Compound & Symmetry & Theory & Remark & ΔHf [eV atom⁻¹] \\
\hline
InPdAu3 & #156 & r2SCAN-L & doubtful: it includes the strain energy of another functional's geometry & -0.10 \\